DFT results

- Y2NiAl8 in P4/mmm, neutral Al vacancy (site 3 of 3), 33-atom cell: r²SCAN+SOC D(E) averaged from about 0.4 eV below to about 0.4 eV above EF 0.296 states/eV per atom
- tetragonal La2Rh3NiAs4 in P-4m2, no. 115, Ge_As (site 3 of 3), Ge doping level: 12.5%: DFT-PBEsol D(E) averaged from about 0.4 eV below to about 0.4 eV above EF 0.642 states/eV per atom
- orthorhombic Au3Ag2In in Pmmn, no. 59, neutral V_Ag, 24 atoms/cell: DFT-r2SCAN D(E) averaged from about 0.4 eV below to about 0.4 eV above EF 0.273 states/eV per atom
- hexagonal Ti4C3Sb in P63/mmc, no. 194: revTPSS D(E) averaged from about 0.4 eV below to about 0.4 eV above EF 0.414 states/eV per atom
- YB6 in Pm-3m, Br substituting for B, 1 in 24: DFT-r2SCAN D(E) averaged from about 0.4 eV below to about 0.4 eV above EF 0.097 states/eV per atom
- monoclinic HfZr4TiN6 in Pm, no. 6, neutral V_N (next to 2 Hf, 1 Ti and 3 Zr), 24 atoms/cell: DFT-PBEsol D(E) averaged from about 0.4 eV below to about 0.4 eV above EF 0.354 states/eV per atom
- rhombohedral Zr3NbS8 in R-3m, no. 166: DFT (LDA) D(E) averaged from about 0.4 eV below to about 0.4 eV above EF 0.336 states/eV per atom
- Mn2FeCo in Pmm2, Cr substituting for Fe, 1 in 8: DFT-r2SCAN D(E) averaged from about 0.4 eV below to about 0.4 eV above EF 1.162 states/eV per atom
- rhombohedral Sc4RuCu2Ga in R-3m, no. 166, neutral Ga_Sc (next to 4 Cu, 1 Ga, 3 Ru and 6 Sc), 32 atoms/cell: TM D(E) averaged from about 0.4 eV below to about 0.4 eV above EF 0.601 states/eV per atom
- cubic MoCu3Se4 in P-43m, no. 215, neutral Cu_Se, 32 atoms/cell: r²SCAN+D3(BJ) D(E) averaged from about 0.4 eV below to about 0.4 eV above EF 0.580 states/eV per atom
- tetragonal EuBi2O4Br in P4/mmm, no. 123, neutral Eu_Bi, 32 atoms/cell: DFT-HSE06 D(E) averaged from about 0.4 eV below to about 0.4 eV above EF 0.000 states/eV per atom, M_tot per cell 30 Bohr magnetons, highest spin moment of any atom 5.982 Bohr magnetons
- tetragonal Sr2Fe2OSe2F2 in I4/mmm, no. 139, neutral Fe_i, 36 atoms/cell: DFT-r2SCAN D(E) averaged from about 0.4 eV below to about 0.4 eV above EF 0.192 states/eV per atom, spin polarisation near the Fermi level -97.60 %, M_tot per cell 34 Bohr magnetons, highest spin moment of any atom 3.381 Bohr magnetons
- rhombohedral Cr3Mn3Te8 in R-3m, no. 166, Mg_Mn (6-fold site), 1 of 6 replaced: DFT-PBEsol D(E) averaged from about 0.4 eV below to about 0.4 eV above EF 0.452 states/eV per atom, spin polarisation near the Fermi level 5.61 %, M_tot per cell 40.9 Bohr magnetons, highest spin moment of any atom 4.102 Bohr magnetons
- trigonal LuRhSn in P31m, no. 157, neutral Lu_Rh (next to 6 Lu and 3 Sn), 27 atoms/cell: HSEsol D(E) averaged from about 0.4 eV below to about 0.4 eV above EF 0.374 states/eV per atom
- monoclinic Ga3AlN2As2 in Cm, no. 8, neutral Al_i, 32 atoms/cell: mBEEF D(E) averaged from about 0.4 eV below to about 0.4 eV above EF 0.117 states/eV per atom
- TiPt8 in I4/mmm, Lu substituting for Pt (next to 10 Pt and 2 Ti), 1 in 24: DFT-PBEsol D(E) averaged from about 0.4 eV below to about 0.4 eV above EF 0.713 states/eV per atom
- trigonal VMnGaC in P-3m1, no. 164: DFT-r2SCAN D(E) averaged from about 0.4 eV below to about 0.4 eV above EF 0.463 states/eV per atom, spin polarisation near the Fermi level -22.68 %, highest spin moment of any atom 2.522 Bohr magnetons
- rhombohedral CaBi2RuO6 in R3, no. 146: DFT-r2SCAN D(E) averaged from about 0.4 eV below to about 0.4 eV above EF 0.292 states/eV per atom, spin polarisation near the Fermi level -98.74 %, highest spin moment of any atom 1.230 Bohr magnetons
- fluorite-type gold dialuminide, Ga_Al, 1 of 16 replaced: DFT-r2SCAN D(E) averaged from about 0.4 eV below to about 0.4 eV above EF 0.284 states/eV per atom
- Zr4Ni7PdSb4 in Cmc21, far pair: r²SCAN+rVV10 D(E) averaged from about 0.4 eV below to about 0.4 eV above EF 0.575 states/eV per atom
- monoclinic Pt4Ni2GeSi2 in Pm, no. 6: v2-sregTM D(E) averaged from about 0.4 eV below to about 0.4 eV above EF 0.278 states/eV per atom
- tetragonal Ir5Sn7 in I4mm, no. 107, Ga_Sn (site 2 of 3), 1 of 21 replaced: DFT-PBEsol D(E) averaged from about 0.4 eV below to about 0.4 eV above EF 0.405 states/eV per atom
- orthorhombic Ag6Ni2RhAu3 in Cmmm, no. 65: AM05 D(E) averaged from about 0.4 eV below to about 0.4 eV above EF 0.988 states/eV per atom
- triclinic ordered Ta0.5Nb0.5C in P-1, no. 2, neutral V_C (site 3 of 5), 32 atoms/cell: r²SCAN+D3(BJ)-ATM+SOC D(E) averaged from about 0.4 eV below to about 0.4 eV above EF 0.347 states/eV per atom
- rhombohedral Fe3Co5 in R-3m, no. 166, neutral B_i, 32 atoms/cell: DFT-PBEsol D(E) averaged from about 0.4 eV below to about 0.4 eV above EF 0.954 states/eV per atom, spin polarisation near the Fermi level -60.89 %, M_tot per cell 63.48 Bohr magnetons, highest spin moment of any atom 2.700 Bohr magnetons
- orthorhombic MoIr2Co in Amm2, no. 38, neutral V_Co, 32 atoms/cell: DFT-PBEsol D(E) averaged from about 0.4 eV below to about 0.4 eV above EF 0.754 states/eV per atom
- monoclinic Sb2AsS2 in C2/m, no. 12, Mo_Sb (3-fold site), 1 of 12 replaced: rVV10 (remark: doubtful: the average over energy may be far from the value at the Fermi level itself, and can even change the other way) D(E) averaged from about 0.4 eV below to about 0.4 eV above EF 0.111 states/eV per atom
- hexagonal W3VSe8 in P-6m2, no. 187, I_Se (site 3 of 4), 1 of 24 replaced: DFT (LDA) D(E) averaged from about 0.4 eV below to about 0.4 eV above EF 0.257 states/eV per atom, spin polarisation near the Fermi level -9.46 %, M_tot per cell 1.516 Bohr magnetons, highest spin moment of any atom 0.543 Bohr magnetons
- tetragonal SrAgAlGa5 in P4mm, no. 99: DFT-PBEsol D(E) averaged from about 0.4 eV below to about 0.4 eV above EF 0.286 states/eV per atom, maximum zone-centre vibrational frequency of the computational cell 310.5 1/cm
- cubic Mg2LaAg in F-43m, no. 216, Sr_La, 1 of 8 replaced: SOGGA D(E) averaged from about 0.4 eV below to about 0.4 eV above EF 0.606 states/eV per atom
- Ag2Cu2Al3 in R3m, Ni substituting for Cu (next to 6 Al and 6 Cu), 1 in 8: r²SCAN+rVV10 D(E) averaged from about 0.4 eV below to about 0.4 eV above EF 0.280 states/eV per atom
- cubic Ba4CaNb3O12 in Im-3m, no. 229: r²SCAN-L D(E) averaged from about 0.4 eV below to about 0.4 eV above EF 0.285 states/eV per atom